Calculated properties

formula, space group, functional, remark, result
Sr2Au3Zn, Fmmm, r²SCAN, -, nearest-neighbour Au–Zn distance 2.56 Å; nearest-neighbour Sr–Au distance 3.31 Å
monoclinic K₂MnBr₆, P2₁/c, r2SCAN+U+rVV10 shifted to the HSE06 gap, -, refractive index at 589 nm at 60° to the c axis 1.32; principal refractive index at 589 nm (25° from a) 1.14; refractive index n along [010] at λ = 589 nm 1.20
monoclinic La₄CoZn₂, P2₁/m, r²SCAN, -, net spin moment 0.0 μB/atom
C4H8N2OS, P21/c, r2SCAN+rVV10, -, mean Bader atomic volume of carbon 7.8 Å^3; mean Bader atomic volume of hydrogen 5.2 Å^3; mean Bader atomic volume of oxygen 16.6 Å^3; mean Bader atomic volume of nitrogen 14.2 Å^3; mean Bader atomic volume of sulfur 33.1 Å^3
orthorhombic ScZrSi₂, Amm2, r²SCAN, -, Si–Si nearest-neighbor distance 2.45 Å; nearest-neighbour Sc–Si distance 2.74 Å; nearest-neighbour Zr–Si distance 2.74 Å
monoclinic AgCoF₃, C2/m, r2SCAN+U, -, nearest-neighbour Co–F distance 1.98 Å; nearest-neighbour Ag–F distance 2.40 Å
triclinic C₆H₇BrO₄, P1̄, r2SCAN+rVV10, -, calculated band-gap energy 4.5 eV
tetragonal SmSF, P4/nmm, r²SCAN, -, DOS effective mass m_d* of the conduction band 0.44 mₑ; effective density of states in the conduction band at 300 K 7.3e+18 per cm³; energy distance from the lowest conduction band to the next 1.69 eV; hole effective mass 0.64 mₑ; hole density-of-states effective mass 1.8 mₑ; effective density of states at the valence band edge at 300 K 6.3e+19 per cm³
rhombohedral CaCu₄ZnGa₂, R3̄m, r²SCAN, -, reflectivity for light of wavelength 450 nm 48 %; reflectivity for light of wavelength 550 nm 76 %; reflectivity for light of wavelength 633 nm 82 %; reflectivity for light of wavelength 650 nm 82 %
triclinic C₃₆H₃₀Br₂MnO₂P₂, P1, r2SCAN+rVV10, -, Mn atomic magnetic moment μ(Mn) 3.99 μ_B
tetragonal LaZrSn, P4/nmm, r²SCAN, -, nearest-neighbour Zr–Sn distance 3.08 Å; nearest-neighbour La–Sn distance 3.32 Å
monoclinic La₆SiP₂S₃, C2/m, r2SCAN+rVV10, -, reflectivity for light of wavelength 450 nm 29 %; reflectivity for light of wavelength 550 nm 24 %; reflectivity for light of wavelength 633 nm 21 %; reflectivity for light of wavelength 650 nm 22 %
monoclinic La₂PdAu, P2₁/m, r²SCAN, -, number of 5d electrons per gold atom in filled states 9.5; barycentre of the filled part of the Au 5d band referenced to the Fermi energy -5.18 eV
hexagonal SrLaPt₈B₂, P6/mmm, r²SCAN, -, nearest-neighbour Pt–B distance 2.19 Å; Pt–Pt nearest-neighbor distance 2.76 Å; nearest-neighbour Sr–Pt distance 3.14 Å; nearest-neighbour La–Pt distance 3.18 Å
cubic NaCeIrH₆, F4̄3m, r²SCAN, -, "real relative permittivity (n² − k²) at 633 nm 1.6; optical dielectric constant (imaginary part, 633 nm) 4.3"
BaCr2Se4, Pmmn, r2SCAN+rVV10, -, modulus of elasticity in shear 25.7 GPa; tensile modulus 66.4 GPa; lateral contraction ratio ν 0.29; density 5.14 g cm⁻³; modulus of hydrostatic compression 52.8 GPa; A^U 0.55
monoclinic Cs₂Ni₂PuS₄, C2/m, r²SCAN, -, μ_0M 0.10 T; spin polarization at the Fermi level 100 %
monoclinic La₂PdAg, P2₁/m, r²SCAN, "metallic, and in good metals electrons carry most of the heat", ratio of bulk to shear moduli (K/G) 5.29; longitudinal wave velocity 3.12 km s⁻¹; transverse wave speed c_T 1.21 km s⁻¹; mean sound velocity v_m 1.38 km s⁻¹; Debye temperature T_D 136 K; κ_min 0.34 W/m·K
trigonal CaMgCo₂Ge₂, P3̄m1, r²SCAN, -, mean Bader atomic volume of calcium 14.4 Å^3; mean Bader atomic volume of magnesium 5.1 Å^3; mean Bader atomic volume of cobalt 17.0 Å^3; mean Bader atomic volume of germanium 24.7 Å^3
BaNiZn11, C2/m, r²SCAN, -, unscreened Drude plasma frequency ħω_p 4.85 eV; lowest of the three principal unscreened plasma energies 4.30 eV; lowest bulk plasmon energy 11.57 eV; −ε_1/ε_2 at 633 nm 0.37; solar energy absorption of an opaque layer 28 %; daylight transmission at 10 nm thickness 15 %
orthorhombic Hf₃ZrGa₂, Fmm2, r²SCAN, -, bulk modulus 122 GPa
cubic Ba₂YbSbO₆, Fm3̄m, r²SCAN, -, mean Bader atomic volume of barium 22.5 Å^3; mean Bader atomic volume of ytterbium 11.6 Å^3; mean Bader atomic volume of antimony 8.7 Å^3; mean Bader atomic volume of oxygen 13.6 Å^3
monoclinic C₅H₇ClNO₄PZn, P2₁/c, r2SCAN+rVV10, -, elastic tensor component C44 13.3 GPa; elastic tensor component C55 12.0 GPa; elastic tensor component C66 6.6 GPa; elastic tensor component C15 -8.2 GPa; elastic tensor component C25 -6.2 GPa; elastic tensor component C35 -7.8 GPa
cubic LaYB₁₂, Fm3̄m, r²SCAN, -, reflectivity for light of wavelength 450 nm 27 %; reflectivity for light of wavelength 550 nm 20 %; reflectivity for light of wavelength 633 nm 7 %; reflectivity for light of wavelength 650 nm 5 %
orthorhombic La₃Y₂Au₃, Immm, r²SCAN, -, number of 5d electrons per gold atom in filled states 9.5; barycentre of the filled part of the Au 5d band referenced to the Fermi energy -4.90 eV
orthorhombic Ti₂NbSi₆, C222, r²SCAN, -, Si–Si nearest-neighbor distance 2.53 Å; nearest-neighbour Ti–Si distance 2.58 Å; nearest-neighbour Nb–Si distance 2.62 Å
cubic DyY₃N₄, Pm3̄m, r²SCAN, -, DOS effective mass m_d* of the conduction band 0.62 mₑ; effective density of states in the conduction band at 300 K 1.2e+19 per cm³; energy distance from the lowest conduction band to the next 0.00 eV; hole effective mass 0.50 mₑ; hole density-of-states effective mass 1.2 mₑ; effective density of states at the valence band edge at 300 K 3.5e+19 per cm³
orthorhombic Mg₁₄ZnNiO₁₆, Pmmm, r2SCAN+U, -, hole mass parallel to the c-axis 0.85 mₑ; hole effective mass along the a axis 2.3 mₑ
hexagonal ZnMoN₂, P6₃/mmc, r²SCAN, -, elastic tensor component C11 535 GPa; elastic tensor component C12 202 GPa; elastic tensor component C13 129 GPa; elastic tensor component C33 502 GPa; elastic tensor component C44 67.8 GPa
rhombohedral Ba₂BiBr, R3̄m, r2SCAN shifted to the HSE06 gap+SOC, -, n(E ⊥ c) at 589 nm 2.46; index of refraction along c at a wavelength of 589 nm 3.15
trigonal TlSb₃F₁₈, P3̄, r2SCAN+SOC, -, magnitude of the valence-band spin splitting 0.00 meV; linear spin-splitting coefficient for holes 0.00 eV Å; CB spin splitting 0.00 meV; linear spin-splitting coefficient of the conduction band 0.00 eV Å
Lu2Hf2O7, C2/m, r2SCAN shifted to the HSE06 gap, -, "optical absorption edge at 1 μm⁻¹ (direct transitions only) 6.14 eV; calculated absorption threshold measured from the band-gap energy 0.37 eV; optical absorption edge at 10 μm⁻¹ (direct transitions only) 7.10 eV; α_dir(589 nm) 0.00 per μm; ideal solar cell efficiency η (thickness L = 0.5 μm, direct absorption) 0.0 %"